Calculated properties

Formula, Space group, Case, Functional, Result
TbRh₂Si₂, "I4/mmm, tetragonal", (105) face, r²SCAN, surface energy 1.81 J/m²
Ba₂PbB₆O₁₂, "R3̄, rhombohedral", -, HSE06, calculated least direct gap 5.53 eV